monoclinic ordered CdIn3SnAs0.5P4.5 in C2
functional: r²SCAN+rVV10
cell volume per atom: 26 Å^3/atom